Simulation summary

Formula & Space group & System & Theory & Interatomic distance d_Mg–C from the defect Mg, averaged over 2 adjacent C atoms [Å] \\
\hline
4H-SiC & P63mc & Mg on Si's site next to P on C's site, 4H polytype, charge 0, Cs but nearly C3v symmetry & RPBE at r2SCAN's lattice & 2.043 \\